formula; system; method; remark; TS energy relative to separated reactants [eV]; transition-state energy relative to the adsorbed state [eV]; ΔE‡ shift of the TS level by the inhibitor (inhibited − uninhibited, best site on each) [eV]; reaction energy from the separated reactants to the adsorbed products [eV]; energy of the separated products relative to the separated reactants [eV]
methylated amorphous SiO2 with 2.8 × 10¹⁴ Si-CH3/cm² and 1.4 × 10¹⁴ OH/cm² (SiOCH model); "reaction O-H* + Ru(EtCp)2 → O-Ru(EtCp)* + EtCpH (Ru(EtCp)2 = bis(ethylcyclopentadienyl)ruthenium) at a full inhibitor layer of 1,3-diisopropylimidazol-2-ylidene (bound by IiPr + H* → C9H17N2*; 0.7 per nm²), 1.45 nm² cell"; r2SCAN+rVV10; "not checked against measurements; one patch of a glass that a learned potential made; the slab may have a lower form"; 2.07; 2.92; 0.89; 1.32; 2.73